Computed values

| crystal | system | theory | remark | result |
|---|---|---|---|---|
| Al(C2H5)F(ads) → AlF(ads) + C2H5(ads) on mixed-terminated (Al/Ir) IrAl(110) | - | rev-vdW-DF2 | - | length of the breaking Al-C bond in the transition state 2.62 Å; rigid-slab imaginary frequency at the first-order saddle point, given as a positive number 173 cm^-1; Bader charge on the adsorbate in the transition state (net) 0.55 e; ZPVE correction to the forward barrier height -0.06 eV |
| Si(111) covered by 1 ML H (one per top Si atom) | etch step (*Si)2SiBr2 + Br(g) → (*Si)SiBr3 + *Si• (Br• breaking the Si-Si back bond; once the site has reacted with 1 HBr), 1.15 nm² surface cell | r2SCAN+rVV10 | its electronic state is in doubt; the saddle covers only a later part of the step; without the halogen atom's spin-orbit coupling | ZPVE correction to the saddle-point energy relative to isolated reactants -0.01 eV |
| heavily B-doped Si3Ge (P-4m2) with 2.08% substitution on the Si sublattice (7.5×10²⁰ cm⁻³) | ordered alloy, periodic array of neutral dopants, site beside 4 Si, at the undoped r2SCAN lattice, site symmetry -42m, no spin-orbit coupling | LAK on r2SCAN geometries | not checked against measurements; another form is close in energy, and other methods may prefer it | shift of the valence band maximum on doping, referenced to the host atomic cores 0.085 eV; unfolded weight at the valence band edge E_v 99 %; percentage contribution of boron to the valence band maximum (VBM) 1.9 %; change in CBM energy due to doping, with the host atom cores as reference 0.036 eV; Bloch spectral weight of the CB edge 100 %; boron character of the conduction band edge 0.0 % |
| O3 adsorbed on Ru(0001) precovered with 1.9 acac per nm² | 1.59 nm² cell, acac: acetylacetonate | RPBE//rev-vdW-DF2 | the same calculation in rev-vdW-DF2 missed its lab check on clean surfaces; includes a transfer of charge that depends on the cell, and is probably overstated; an adsorbed state may be short-lived; only a state on top of the layer, and a chemisorbed one may have been missed; it may split as it lands | chemisorption or physisorption energy (negative if bound) -0.39 eV |
| tetragonal Zr2Cu | - | RPBE + Boltzmann transport with electron-phonon scattering | the same calculation in r2SCAN missed its lab check; the lattice has imaginary phonons at 295 K in one or more functionals | phonon-limited electrical resistivity along a at 295 K 26.1 μΩ-cm; ρ_ph along the c axis at 295 K 33.3 μΩ-cm; phonon-limited electrical resistivity at 295 K from the direction-averaged conductivity 28.2 μΩ-cm; electron mean free path λ at 295 K, from the ρλ product and the phonon-limited resistivity 5.64 nm |
| CO adlayer on Si-terminated MnP-type RhSi(011) (b < a < c) | surface cell area 1.58 nm² | optB88-vdW//rev-vdW-DF2 | not checked against measurements; lies above a mixture of thinner and denser layers in rev-vdW-DF2 | average binding energy per adsorbate at 7.6 per nm², with negative meaning bound -1.02 eV |
| gas-phase NH2⁺ formation via e⁻ + SnH3(NH2) → SnH3 + NH2⁺ + 2e⁻ | - | PBE0-D3(BJ)//ωB97X-D3(BJ) | not checked against measurements | thermodynamic threshold (T = 0 K) 14.11 eV |
| the gas-phase protolysis TaCl5 + HN(CH3)2 → Ta(N(CH3)2)Cl4 + HCl | - | ωB97X-D3(BJ) | - | length of the newly formed Ta–N bond in the first product 1.90 Å; MBO of the newly formed Ta–N bond in product 1 1.35; Ta Hirshfeld charge (first product) 0.63 e; r(H–Cl) for the bond formed in the second product 1.28 Å; MBO(H–Cl) for the new bond in the second product 0.99 |
| H2O adsorbed on OH-terminated 4H-SiC(0001), with one OH on each top Si atom | non-dissociative adsorption, θ = 1.02 nm⁻² | r2SCAN+rVV10 | an idealized termination | surface distortion energy 0.26 eV; ΔE_def of the adsorbate 0.01 eV; interaction energy of the strained adsorbate and surface in the distortion/interaction analysis -0.75 eV; nonlocal vdW term of the adsorption energy -0.10 eV; ΔZPVE upon adsorption 0.11 eV; ω_max of the adsorbate (harmonic) 3778 cm^-1 |
| CH2CHCCH adsorbed on Al/Co-terminated CoAl(110) | - | RPBE//rev-vdW-DF2 | the same calculation in rev-vdW-DF2 missed its lab check on binding energies | adsorption free energy in the harmonic approximation at 200 °C and 10 Pa -0.39 eV; adsorption free energy in the harmonic approximation at 300 °C and 10 Pa -0.08 eV; adsorption free energy in the harmonic approximation at 400 °C and 10 Pa 0.22 eV |
| hydroxylated m-HfO2(-111) with terminal and bridging OH coverages of 2.3 and 2.3 nm⁻² | surface O atom (bonded to H and Hf, and to Al of the adsorbate; 0.1 Å above the adsorbate-free surface's top heavy atom) beside intact adsorbed AlCl3, coverage 0.76 × 10¹⁴ cm⁻² | PBEsol ΔSCF on r2SCAN+rVV10 geometries | its lab check passed, but had no case like this | O 1s XPS binding energy referred to the vacuum level of the surface before adsorption and calibrated to a single measured peak 537.22 eV; O 1s core-level shift with respect to the substrate line 1.87 eV |
| amorphous SiO2 surface bearing 4.1 OH groups per nm² | MoCl5 adsorbed on a full inhibitor layer of 2,2,6,6-tetramethyl-3,5-heptanedione (enol) (bound by Hthd + OH* → C11H19O2* + H2O; 1.4 per nm²), less one molecule per cell,, 1.45 nm² supercell, gas pressure 10 Pa | transition-state theory on rev-vdW-DF2//r2SCAN+rVV10 | not checked against measurements; one patch of a glass that a learned potential made; the slab has a lower form; with estimated vibrations | log10 θ_mol,eq (fractional, non-reactive) at 400 °C -5.8 |